## clean (111) surface of copper, reaction [C8H20NSi]* + Ru(EtCp)2 → EtCp* + [C8H20NSi]Ru(EtCp)* (Ru(EtCp)2 = bis(ethylcyclopentadienyl)ruthenium) at a full inhibitor layer of butyl(dimethylamino)dimethylsilane (bound by SiMe2(nBu)(NMe2) → SiC8H20N* + ½ H2; 1.3 per nm²), 1.48 nm² of surface per supercell
r2SCAN+rVV10 results
remark: an unconfirmed saddle
reacting Ru-N distance at the transition state: 3.30 Å
reacting Ru-C distance at the transition state (shortest of 5): 2.20 Å
reacting Ru-C distance at the transition state (longest of 5): 2.93 Å
reacting C-Cu distance at the transition state: 2.96 Å